First-principles data

Task: estimate the r²SCAN+rVV10 result for Fm-3m Ag(100) on I-42m Cu2WS4(001) (remark: this method failed a lab check: work of separation).
Answer: work of separation 0.661 J m⁻²

Q: What does r²SCAN+rVV10 give for hexagonal Zr (0001) on hexagonal NbAu2 (11-20)?
A: The work of separation is 4.35 J m⁻², the minimum atom–atom distance between film and substrate is 2.81 angstrom and the contact potential difference (CPD) is -0.716 eV.

Q: What does r²SCAN+rVV10 give for orthorhombic BaZnOS (010) on hexagonal ZnS (10-10) [4H polytype]?
A: The work of separation is 0.621 J m⁻², the minimum atom–atom distance between film and substrate is 2.37 angstrom and the interface dipole Δ is -0.950 eV.

Q: What does r²SCAN+rVV10 give for face-centered cubic Pt (100) on orthorhombic Bi2GeO5 (100), lattice match 2 (remark: this method failed a lab check: work of separation)?
A: The work of separation is 1.60 J m⁻².

Q: What does r²SCAN+rVV10 give for orthorhombic Zn2SnO4 (010) [spinel (110)] on cubic ScNiSb (110)?
A: The work of separation is 2.73 J m⁻², the minimum atom–atom distance between film and substrate is 1.99 angstrom and the interface dipole Δ is 0.0721 eV.

Task: estimate the r²SCAN+rVV10 result for face-centered cubic Pt (100) on NaCl-type TbN (100) (remark: this method failed a lab check: work of separation).
Answer: work of separation 2.75 J m⁻²

Q: What does r²SCAN+rVV10 give for trigonal TiTe2 (0001) on rhombohedral MgAl2Se4 (0001) (remark: this method failed a lab check: work of separation)?
A: The work of separation is 0.275 J m⁻².

Task: estimate the r²SCAN+rVV10 result for R-3 ZnGeO3(0001) on P-3m1 CaZn2As2(0001).
Answer: work of separation 1.06 J m⁻², minimum atom–atom distance between film and substrate 2.05 angstrom and interface dipole Δ -0.511 eV

Task: estimate the r²SCAN+rVV10 result for Pmc21 AlGaN2(100) [wurtzite (11-20)] on Fm-3m CaF2(110).
Answer: work of separation 1.53 J m⁻², minimum atom–atom distance between film and substrate 1.76 angstrom and interface dipole Δ 2.29 eV

Q: What does r²SCAN+rVV10 give for R-3c LaAlO3(0001) on P63/mmc MoS2(0001)?
A: The work of separation is 0.367 J m⁻², the minimum atom–atom distance between film and substrate is 2.94 angstrom and the interface dipole Δ is -0.110 eV.

Q: What does r²SCAN+rVV10 give for β-SiB3 (100) on cubic PbSe (100)?
A: The work of separation is 1.99 J m⁻², the minimum atom–atom distance between film and substrate is 2.05 angstrom and the interface dipole Δ is 1.13 eV.

Q: What does r²SCAN+rVV10 give for Ir (111)/CaMoO4 (001) (remark: this method failed a lab check: a work of adhesion's change between two substrates)?
A: The work of separation is 0.740 J m⁻², the Wad (capped at 2γ_metal) is 0.741 J m⁻² and the contact angle is 138 degrees.

Q: What does r²SCAN+rVV10 give for tetragonal HgCdTe2 (100) [zincblende (110)] on cubic Mg2Sn (110)?
A: The work of separation is 1.07 J m⁻², the minimum atom–atom distance between film and substrate is 2.80 angstrom and the interface dipole Δ is 0.202 eV.

Q: What does r²SCAN+rVV10 give for monoclinic Pt5Se4 (001) on orthorhombic V3B4 (001)?
A: The work of separation is 2.83 J m⁻², the minimum atom–atom distance between film and substrate is 2.37 angstrom and the contact potential difference (CPD) is 1.24 eV.

Q: What does r²SCAN+rVV10 give for hexagonal Hf5Al3N (10-10) on rhombohedral CaSnF6 (01-12) (remark: this method failed a lab check: work of separation)?
A: The work of separation is 1.40 J m⁻².

Task: estimate the r²SCAN+rVV10 result for P63/mmc Hf(10-10) on Pnma Cr3C(001).
Answer: work of separation 5.47 J m⁻², minimum atom–atom distance between film and substrate 2.36 angstrom and contact potential difference (CPD) -0.591 eV

Q: What does r²SCAN+rVV10 give for hexagonal Ta4AlC3 (0001) on tetragonal Sr3SiO5 (110) (remark: this method failed a lab check: work of separation)?
A: The work of separation is 1.32 J m⁻².

Task: estimate the r²SCAN+rVV10 result for cubic SrMg (100) on tetragonal Ba3In2O6 (001) (remark: this method failed a lab check: work of separation).
Answer: work of separation 1.64 J m⁻²

Task: estimate the r²SCAN+rVV10 result for rhombohedral Bi2Te3 (0001) on rhombohedral MgAl2Se4 (0001).
Answer: work of separation 0.195 J m⁻², minimum atom–atom distance between film and substrate 3.84 angstrom and interface dipole Δ 0.0900 eV

Task: estimate the r²SCAN+rVV10 result for cubic ZrIr3 (100) on Cu3Au-type HfIr3 (100), lattice match 2.
Answer: work of separation 7.19 J m⁻², minimum atom–atom distance between film and substrate 2.77 angstrom and contact potential difference (CPD) 0.268 eV

Task: estimate the r²SCAN+rVV10 result for tetragonal LaOF (001) on chalcopyrite-type CuPN2 (101).
Answer: work of separation 0.957 J m⁻², minimum atom–atom distance between film and substrate 1.87 angstrom and interface dipole Δ -0.0459 eV

Q: What does r²SCAN+rVV10 give for Fm-3m Ca(110) on Cmcm Ca3VN3(001) (remark: this method failed a lab check: work of separation)?
A: The work of separation is 1.11 J m⁻².

Q: What does r²SCAN+rVV10 give for P63mc MgTe(11-20) on Fd-3m Si(100)?
A: The work of separation is 1.27 J m⁻², the minimum atom–atom distance between film and substrate is 2.58 angstrom and the interface dipole Δ is -0.571 eV.

Task: estimate the r²SCAN+rVV10 result for α-Ti3SiC2 (0001) on 3C-Ag (111).
Answer: work of separation 3.27 J m⁻², minimum atom–atom distance between film and substrate 2.63 angstrom and contact potential difference (CPD) 0.362 eV